DFT results

orthorhombic Mo$_2$CrGa [Ama2] was studied in r2SCAN, where its 4p orbital population per Ga atom (occupied states) equals 2.4 and its gallium 4p band centre (filled states only, Fermi level at zero) equals -3.40 eV.

tetragonal Zr$_4$Ga$_5$Al [P4/m] was studied in r2SCAN, where its magnitude of e²qQ/h at the Al site equals 9.23 MHz and its highest pure quadrupole resonance frequency of aluminum equals 2.77 MHz.

Within r2SCAN, MgPt2P [Pnma] is found to have a worst-axis resistivity scaling figure of merit ρ$_0$ × λ of 85.2 ×10⁻¹⁶ Ω m².

tetragonal Ca$_2$MgIr$_3$Si$_4$ [P$\bar{4}$m2] was studied in r2SCAN, where its Im ε$_{inter}$ at ħω = 3 eV equals 8.1 and its Im ε$_{inter}$ at ħω = 5 eV equals 5.7.